DFT results

Task: estimate the r2SCAN+rVV10 result for a C atom (bonded to 3 C and Ga; one of 3 alike) of intact adsorbed Ga(tBu)3 on α-cristobalite SiO2(101) with 4.9 Q³ silanols/nm² (coverage = 0.61/nm2).
Answer: bonded C–C distance 1.53 Å, interatomic distance between bonded C and Ga atoms 2.03 Å and vertical position with respect to the top non-H surface atom prior to adsorption 2.4 Å

Task: estimate the r2SCAN on HSE06 geometries result for Nb on Hf's site next to Si on Hf's site in monoclinic HfO2 (space group P21/c) (charge -2, spin 1/2, about C1 symmetry, nucleus: O with 1 Si at 1.70 Å and 2 Hf at 2.11 to 2.15 Å, 4.55 Å from the atom with the most spin) (remark: may be spin-contaminated; in a test radical the isotropic part was over 25% off the all-electron value).
Answer: ¹⁷O isotropic hyperfine coupling constant 30.8 MHz and uniaxial hyperfine constant b of the oxygen-17 nucleus (A∥ = a + 2b) 7.57 MHz